First-principles data

With DD-RSH-CAM, we obtain for interstitial W in MgZnO2 (Pmc21) (an ordered alloy) (remark: this charge state isn't settled) a distance from the W atom to its nearest neighbour, O (charge +6) of 1.87 Å, a distance from the W atom to its nearest neighbour, O (charge +5) of 1.88 Å, a distance from the W atom to its nearest neighbour, O (charge +4) of 1.83 Å, a distance from the W atom to its nearest neighbour, O (charge +3) of 1.84 Å, a distance from the W atom to its nearest neighbour, O (charge +2) of 2.08 Å and a distance from the W atom to its nearest neighbour, O (charge +1) of 1.76 Å.